Task: estimate the harmonic transition-state theory on RPBE//rev-vdW-DF2 result for the reaction Ru(EtCp)(dmpd)* → Ru(dmpd)* + (EtCp)* on Ru(0001) precovered with 7.5 NH per nm² (1.59 nm² cell, dmpd: 2,4-dimethylpentadienyl) (remark: the layer has a lower arrangement that the search missed; DFT didn't follow the whole path; may be too fast, as any rise to the separated fragments isn't counted; the reactant is unbound in this method, so this means little).
Answer: log10 of the forward rate coefficient in s⁻¹ at 200 °C -12.1, log10 of the forward rate coefficient in s⁻¹ at 300 °C -7.5 and log10 of the forward rate coefficient in s⁻¹ at 400 °C -4.3

Task: estimate the harmonic transition-state theory on r²SCAN+rVV10//rev-vdW-DF2 result for CH$_{2}$CHC(ads) → CHCHC(ads) + H(ads) on the Rh(100) surface (remark: the same calculation in rev-vdW-DF2 missed its lab check on barriers).
Answer: log10 of the forward rate coefficient in s⁻¹ at 200 °C 6.5, log10 of the forward rate coefficient in s⁻¹ at 300 °C 7.6, log10 of the forward rate coefficient in s⁻¹ at 400 °C 8.4 and lg(k$_{rev}$/s⁻¹) at 300 °C, site-normalised, unit coverages 7.0

Task: estimate the harmonic transition-state theory on rev-vdW-DF2 result for the reaction CH3CH(CH3)OH* → CH3CH(CH3)O* + H* on Ir(111) precovered with 7.8 Cl per nm² (1.03 nm² cell) (remark: this method missed its lab check on clean surfaces' barriers; the layer rearranges into a higher form than its reference, and a lower one may exist; the barrier may be too high, as the path starts above the reactants' lowest state; the search may have missed a lower arrangement of the layer; may be too fast, as any rise to the separated fragments isn't counted).
Answer: log10 of the forward rate coefficient in s⁻¹ at 200 °C 0.9, log10 of the forward rate coefficient in s⁻¹ at 300 °C 3.0 and log10 of the forward rate coefficient in s⁻¹ at 400 °C 4.5

Q: What does harmonic transition-state theory on RPBE//rev-vdW-DF2 give for Mo((CH$_{3}$)$_{3}$CN)2(N(CH$_{3}$)$_{2}$)2* → Mo((CH$_{3}$)$_{3}$CN)2(CH$_{3}$NCH$_{2}$)(N(CH$_{3}$)$_{2}$)* + H* on Mo(321) at an Al precoverage of 5.4 nm⁻² (slab cell with a surface area of 1.67 nm²) (remark: may be too fast, as any rise to the separated fragments isn't counted; the reactant is unbound in this method, so this means little)?
A: The log10 of the forward rate coefficient in s⁻¹ at 200 °C is 9.6, the log10 of the forward rate coefficient in s⁻¹ at 300 °C is 10.3 and the log10 of the forward rate coefficient in s⁻¹ at 400 °C is 10.8.

Task: estimate the harmonic transition-state theory on r²SCAN+rVV10//rev-vdW-DF2 result for the reaction RuF5* → RuF4* + F* on Al/Ru-terminated RuAl(110) (remark: the same calculation in rev-vdW-DF2 missed its lab check on barriers; the energy of spin polarization is rev-vdW-DF2's; it probably has a faster way to split; the slab's lower magnetic state isn't used; further bonds break past the saddle).
Answer: log10 of the forward rate coefficient in s⁻¹ at 200 °C 12.2, log10 of the forward rate coefficient in s⁻¹ at 300 °C 12.4, log10 of the forward rate coefficient in s⁻¹ at 400 °C 12.6, lg(k$_{rev}$/s⁻¹) at 300 °C, site-normalised, unit coverages 4.0 and log10 of the probability of reaction per surface impingement from the gas at 300 °C 0.0

Task: estimate the harmonic transition-state theory on RPBE//rev-vdW-DF2 result for the surface reaction Al(CH$_{3}$CH(CH$_{2}$)CH$_{3}$)Cl(ads) → Al(CH$_{3}$CH(CH$_{2}$)CH$_{3}$)(ads) + Cl(ads) on NiAl(100) with Al termination.
Answer: log10 of the forward rate coefficient in s⁻¹ at 200 °C 11.9, log10 of the forward rate coefficient in s⁻¹ at 300 °C 12.0, log10 of the forward rate coefficient in s⁻¹ at 400 °C 12.1 and lg(k$_{rev}$/s⁻¹) at 300 °C, site-normalised, unit coverages 6.3